{"compound": "amorphous In-Ga-O with In:Ga = 3:1", "system": "O atom (of those within 4 Å) whose 1s level changes most at an O vacancy holding one H (charge +1)", "method": "r2SCAN ΔSCF", "remark": "not checked against measurements; a learned potential made the glass; without the cell's charged background, about 0.2 eV higher per unit of positive charge; some sites aren't minima in HSE06; some sites include a lasting rearrangement of the glass", "O 1s core-level shift (CLS) averaged over 24 sites and referenced to the mean O binding energy in the defect-free film [eV]": 0.20, "lowest O 1s core-level shift among 24 sites, relative to the mean O 1s binding energy of the defect-free film [eV]": -0.53, "ΔBE(O 1s) relative to the O mean in the defect-free film (max of 24 sites) [eV]": 0.82, "mean core-level binding-energy shift ΔE_B of O 1s (4 sites bonded to 2 In and 1 Ga, zero at the O average of the defect-free film) [eV]": 0.10, "mean O 1s binding energy of the 4 sites bound to 3 In minus that of all O atoms in the defect-free film [eV]": -0.03, "mean core-level binding-energy shift ΔE_B of O 1s (5 sites bonded to 3 In and 1 Ga, zero at the O average of the defect-free film) [eV]": 0.33}
{"compound": "monoclinic Ga₂O₃", "system": "Pt_Ga, charge -1, on the Ga site with 6 O at 1.94 to 2.07 Å, atom: O with 3 Ga at 1.88 to 2.08 Å and 1 Pt at 2.07 Å, 2.1 Å from the defect", "method": "r2SCAN ΔSCF", "remark": "such values missed their lab check", "ΔE_B(O 1s) relative to the same site in the perfect lattice [eV]": -0.04, "O 1s XPS chemical shift vs. the mean of all oxygen sites in the defect-free crystal [eV]": 0.06, "initial-state contribution to the O 1s core-level shift relative to the same site in the perfect crystal [eV]": 0.18, "core-hole screening component of the oxygen 1s XPS chemical shift vs. the same crystallographic site in the defect-free crystal [eV]": -0.22}
{"compound": "amorphous Al₂O₃ capped with amorphous HfO₂", "system": "O atom (bonded to 3 Hf at 2.04 to 2.36 Å; 4.7 Å from the defect's centre; 3.3 Å into the amorphous HfO2 from the other interface) at an O vacancy (charge 0; 4.1 Å into the amorphous HfO2 from the interface) in a stack", "method": "PBEsol ΔSCF on HSE06 geometries", "remark": "atoms' shifts narrowly missed their lab check; one small model of the interface", "O 1s core-level shift with respect to the mean binding energy in the interior of a-HfO₂ without the defect [eV]": -0.35, "initial-state O 1s CLS vs. the mean line of the defect-free a-HfO₂ interior [eV]": -0.23, "screening contribution to the O 1s binding-energy shift with respect to the average inside the a-HfO₂ without the defect [eV]": -0.12}
{"compound": "amorphous SiO2 between Ru(0001) electrodes with 1.1 more O per nm²", "system": "O atom (bonded to 1 Si at 1.58 Å and 1 La at 2.25 Å with an angle of 110°; bonded to the added La; 3.5 Å into the amorphous SiO2 from the electrode's outer plane) at La on Si's site (2.8 Å into the amorphous SiO2 from the electrode's outer plane) in a stack", "method": "LAK ΔSCF on r2SCAN geometries", "remark": "atoms' shifts narrowly missed their lab check; one small model of the interface", "O 1s core-level shift relative to the same atom in the defect-free structure [eV]": -2.02}
{"compound": "amorphous InGaZnO₄ capped with amorphous SiO₂ (model no. 2)", "system": "O atom (bonded to 1 H at 0.97 Å, 1 Si at 1.70 Å and 1 In at 2.23 Å; bonded to the added H; 0.6 Å into the amorphous SiO2 from the interface) at N on O's site with added H (charge +6; 0.2 Å into the amorphous InGaZnO4 from the interface) in a stack", "method": "PBEsol ΔSCF on HSE06 geometries", "remark": "atoms' shifts narrowly missed their lab check; one small model of the interface; includes a wider rearrangement of the stack; an unsure alignment", "O 1s core-level shift relative to the same atom in the defect-free structure [eV]": 3.14, "O 1s ΔBE, initial-state part (with defect minus without, same atom) [eV]": 2.33, "core-hole screening contribution to the O 1s shift with respect to the same atom in the absence of the defect [eV]": 0.81}
{"compound": "amorphous In-Ga-Zn-O (In:Ga:Zn = 3:1:1)", "system": "O atom (of a hydroxyl; neighbours Ga at 1.93 Å (which has 3 O), In at 2.27 Å (6 O), Zn at 2.28 Å (5 O); H at 1.004 Å; 1.0 Å from the defect) at interstitial H (charge -1; as a hydroxyl; nearest metals Zn at 2.5 Å, In at 2.6 Å, In at 2.6 Å, Ga at 2.6 Å and In at 2.9 Å)", "method": "HSE06 ΔSCF on r2SCAN geometries", "remark": "a learned potential made the glass; metals trap two of the electrons, and in HSE06 such forms are almost never as stable as charge +1; includes a lasting rearrangement of the glass; without the cell's charged background, about 0.2 eV higher per unit of positive charge", "O 1s core-level binding energy shift relative to the O average in the defect-free film [eV]": 0.80}
{"compound": "W(110) (clean surface)", "system": "O atom (bonded to S) of intact adsorbed MeSO3H, surface concentration Γ = 0.88 nm⁻²", "method": "r2SCAN ΔSCF on r2SCAN+rVV10 geometries", "remark": "not checked against measurements; at best metastable, as a reacted form is lower; a charge-transfer final state, so the main line may lie higher", "core-level O 1s binding-energy shift (relative to O bonded to S in gaseous MeSO3H, after adding the adsorbate-free surface's work function) [eV]": -0.92, "final-state (screening) part of the O 1s shift (relative to O bonded to S in gaseous MeSO3H, after adding the adsorbate-free surface's work function) [eV]": -2.02}
{"compound": "monoclinic ZrO2(010) between TiN(001) electrodes with 5.5 more O per nm²", "system": "O atom (bonded to 2 Ti at 1.94 to 2.07 Å and 1 Zr at 2.01 Å; 2.7 Å from the defect's centre; 1.7 Å into the monoclinic ZrO2(010) from the electrode's outer plane) at F on O's site (2.0 Å into the monoclinic ZrO2(010) from the electrode's outer plane) in a stack", "method": "r2SCAN ΔSCF", "remark": "atoms' shifts narrowly missed their lab check; one small model of the interface; the shift's zero is unsure by a few tenths of an eV", "ΔE_B(O 1s) with respect to the mean E_B 3 to 5.5 Å from the metal in monoclinic ZrO₂(010) without the defect [eV]": -0.70}